Computed values

Task: estimate the RPBE//rev-vdW-DF2 result for the reaction AlCpI* → Al(Cp)* + I* on Al-terminated γ-TiAl(110) (remark: this method puts whole depositions too far uphill).
Answer: ΔE_rxn (species adsorbed separately) -0.08 eV

Q: What does rev-vdW-DF2//r²SCAN+rVV10 give for the reaction MoOCl4 → MoOCl3* + Cl* at a full inhibitor layer of pyridine (bound by pyridine → C5H4N* + ½ H2; 4.5 per nm²), less one molecule per cell, on TiN (100), bare (cell footprint 1.78 nm²) (remark: not checked against measurements)?
A: The reaction energy to the adsorbed products, relative to the separated reactants is -2.09 eV.

Q: What does rev-vdW-DF2//r²SCAN+rVV10 give for the reaction Cl* + H* → HCl(g) (recombinative desorption) at the two atoms of one dimer (Si-Cl and Si-H) on hydrogen-covered Si(001)-(2×1) surface, apart from the reaction site, with one germanium atom directly underneath that site (cell cross-section 2.36 nm² parallel to the surface) (remark: not checked against measurements)?
A: The reaction energy with products at infinite separation is 2.80 eV.

Q: What does rev-vdW-DF2 give for CH3CCH2(a) → CH3CCH(a) + H(a) on NiSi(111)-Ni/Si (remark: not checked against measurements)?
A: The ΔE_rxn (species adsorbed separately) is 0.16 eV.

Q: What does RPBE//rev-vdW-DF2 give for the reaction Rh(CH2CHCH2)(CO)2* → Rh(CO)2* + CH2CHCH2* on Rh(211) (remark: this method puts whole depositions too far uphill)?
A: The ΔE_rxn (species adsorbed separately) is -0.59 eV.

Q: What does HSE06-D3(BJ)//r²SCAN+rVV10 give for the reaction Si-H* + SnCl4 → Si-SnCl3* + HCl on H-capped silicon (100)-(2×1) surface, one H on each atom of the dimers (cell footprint 1.18 nm²) (remark: not checked against measurements)?
A: The ΔE_rxn (separated reactants → separated products) is -0.62 eV.

Q: What does rev-vdW-DF2 give for the surface reaction CH3CH(CH2)OH_ads → CH3C(CH2)OH_ads + H_ads on single-crystal Ru(0001) (remark: not checked against measurements)?
A: The ΔE_rxn (species adsorbed separately) is -0.43 eV.

Task: estimate the optB88-vdW//rev-vdW-DF2 result for the reaction SiCl3N(CH3)2* → N(CH3)2* + SiCl3* on Ni-terminated δ-Ni2Si(100) (axes b < a < c) (remark: not checked against measurements).
Answer: ΔE_rxn (species adsorbed separately) -0.43 eV

Task: estimate the HSE06-D3(BJ)//r²SCAN+rVV10 result for the reaction [C2H3O2]* + MoO2Br2 → Br* + [C2H3O2]MoO2Br at a full inhibitor layer of acetic acid (bound by AcOH + OH* → C2H3O2* + H2O; 3.4 per nm²) on OH-terminated amorphous SiO2 (4.1 OH nm⁻²) (cell footprint 1.45 nm²) (remark: not checked against measurements; one patch of a glass that a learned potential made; the by-product is still bonded; the slab has a lower form).
Answer: reaction energy ΔEr from isolated reactants to the intermediate before by-product release 0.48 eV

Q: What does r²SCAN+rVV10 give for the reaction SiH2(NEt2)2 → SiH2(NEt2)* + NEt2* (SiH2(NEt2)2 = bis(diethylamino)silane) at a full inhibitor layer of (dimethylamino)trimethylsilane (bound by SiMe3(NMe2) → SiC5H14N* + ½ H2; 2.0 per nm²) on bare W(110) (1.48 nm² cell) (remark: not checked against measurements; other bonds change too; the inhibitors move aside, over an unknown barrier)?
A: The reaction energy to the adsorbed products, relative to the separated reactants is -2.08 eV.

Q: What does HSE06-D3(BJ)//r²SCAN+rVV10 give for the reaction NH2* + BuSH → SBu* + NH3 (BuSH = butanethiol) on amino-functionalized HfO2(001) (monoclinic phase, μ-NH2 coverage 3.8/nm², μ-OH coverage 3.8/nm²) (cell footprint 1.06 nm²) (remark: not checked against measurements; the slab has a lower form)?
A: The reaction energy to the adsorbed products, relative to the separated reactants is -0.77 eV, the ΔE_rxn (separated reactants → separated products) is -0.25 eV, the ΔE_rxn (separated reactants → separated products, surface annealed) is -0.42 eV and the desorption energy E_des of the gas-phase product is 0.52 eV.

Q: What does optB88-vdW//rev-vdW-DF2 give for dissociation of adsorbed Nb(CH3)2Cl into Nb(CH3)2* and Cl* on Si-terminated NbSi2(10-12) (remark: this method puts whole depositions too far uphill; the surface itself rearranges; a bond is so stretched that an adsorbate may be little more than its pieces)?
A: The ΔE_rxn (species adsorbed separately) is 0.09 eV.

Task: estimate the optB88-vdW//rev-vdW-DF2 result for CH3NH2* → CH3NH* + H* on the Si-terminated tetragonal MoSi2(112) surface (remark: not checked against measurements).
Answer: ΔE_rxn (species adsorbed separately) -0.54 eV

Q: What does r²SCAN+rVV10 give for the reaction CHO2* → H* + CO2 at a full inhibitor layer of HCOOH (bound by HCOOH → CHO2* + ½ H2; 6.7 per nm²) on pristine Cu(111) (cell footprint 1.48 nm²) (remark: this method missed its lab check on layers' densities and losses; other bonds change too)?
A: The reaction energy ΔE, products in the adsorbed state is 0.17 eV, the reaction energy with products at infinite separation is 0.66 eV and the desorption energy E_des of the gas-phase product is 0.49 eV.

Q: What does RPBE//rev-vdW-DF2 give for Si2H6* dissociation to 2 SiH3* on the Mo(110) surface covered with 4.5 N(CH3)2 per nm² (1.12 nm² of surface per periodic cell) (remark: not checked against measurements; it may split as it lands; the layer rearranges into a higher form than its reference, and a lower one may exist)?
A: The ΔE_rxn (species adsorbed separately) is -1.46 eV.

Q: What does optB88-vdW//rev-vdW-DF2 give for the β-Mo2N(001) surface reaction NH3(ad) + I(ad) → NH2(ad) + HI(ad) (Mo/N termination) (remark: not checked against measurements; the program warned about an electronic state)?
A: The ΔE_rxn (species adsorbed separately) is 2.09 eV.